DFT results

ClNa in P6<sub>3</sub>/mmc
functional: HSE
calculated E<sub>g</sub> (direct): 6.13 eV
experiment: ClNa (ClNa structure, Fm-3m): band gap 8.5 eV (approximate value)

CsCl-type MgSc
functional: r²SCAN
ΔH<sub>f</sub>: -0.04 eV/atom